Calculated properties

| Crystal | System | Functional | Remark | Enthalpy minus the summed enthalpies of the isolated reactants, all at 298 K [kJ/mol] |
|---|---|---|---|---|
| the reactant complex of the gas-phase reaction Si(CH3)3(OCH3) + HOSiH2OSiH2OH → Si(CH3)3(OSiH2OSiH2OH) + CH3OH | singlet; path: proton relay through the neighboring OH; second reactant: a molecular model of a pair of neighbouring silanols; surface modeled: silica | ωB97M-V//ωB97X-D3(BJ) | not checked against measurements | -47.0 |